Computed values

- SmB6O8[B(OH)3](OH)5 in P-1, #2: r2SCAN+rVV10 elastic modulus c24 0.3 GPa, elastic modulus c25 -0.9 GPa, elastic modulus c26 6.7 GPa, elastic modulus c34 8.8 GPa, elastic modulus c35 -11.9 GPa, elastic modulus c36 -5.7 GPa
- Y5GeSe4 in I4/m, #87: r2SCAN meta-GGA elastic modulus c16 23.1 GPa
- Hf5TaC6 in C2/m: r2SCAN meta-GGA elastic modulus c46 10.5 GPa
- La4PtCu3 in Pmm2, #25: r2SCAN meta-GGA elastic modulus c11 76.2 GPa, elastic modulus c12 44.1 GPa, elastic modulus c13 52.4 GPa, elastic modulus c22 83.0 GPa, elastic modulus c23 50.2 GPa, elastic modulus c33 67.3 GPa
- YNiRuGa2 in I-4m2, #119: r2SCAN meta-GGA elastic modulus c11 163 GPa, elastic modulus c12 105 GPa, elastic modulus c13 98.9 GPa, elastic modulus c33 176 GPa, elastic modulus c44 46.6 GPa, elastic modulus c66 73.7 GPa
- C18H18AuN6NaO2S6 in P-1, #2: r2SCAN+rVV10 elastic modulus c24 8.2 GPa, elastic modulus c25 -1.4 GPa, elastic modulus c26 -2.6 GPa, elastic modulus c34 6.0 GPa, elastic modulus c35 4.5 GPa, elastic modulus c36 -0.9 GPa
- TiPd2Au2 in C2/m, #12: r2SCAN meta-GGA elastic modulus c11 248 GPa, elastic modulus c12 164 GPa, elastic modulus c13 124 GPa, elastic modulus c22 230 GPa, elastic modulus c23 155 GPa, elastic modulus c33 232 GPa
- PdGeS in Pca2_1, #29: r2SCAN meta-GGA elastic modulus c44 48.9 GPa, elastic modulus c55 52.9 GPa, elastic modulus c66 50.6 GPa
- BaAgZnAs2 in I-4m2, #119: r2SCAN meta-GGA elastic modulus c11 101 GPa, elastic modulus c12 31.0 GPa, elastic modulus c13 45.6 GPa, elastic modulus c33 56.6 GPa, elastic modulus c44 17.4 GPa, elastic modulus c66 19.9 GPa
- tin selenohypodiphosphate in P2_1/c, #14: r2SCAN+rVV10 elastic modulus c44 23.3 GPa, elastic modulus c55 19.1 GPa, elastic modulus c66 16.1 GPa, elastic modulus c15 -4.7 GPa, elastic modulus c25 -1.9 GPa, elastic modulus c35 4.8 GPa
- 3R-silver nickelate: r2SCAN+U elastic modulus c11 202 GPa, elastic modulus c12 109 GPa, elastic modulus c13 100 GPa, elastic modulus c33 434 GPa, elastic modulus c44 12.6 GPa, elastic modulus c14 7.1 GPa
- Ba2Zn2Ge in C2/m, #12: r2SCAN meta-GGA elastic modulus c44 21.0 GPa, elastic modulus c55 16.5 GPa, elastic modulus c66 15.4 GPa, elastic modulus c15 -3.3 GPa, elastic modulus c25 2.8 GPa, elastic modulus c35 -5.2 GPa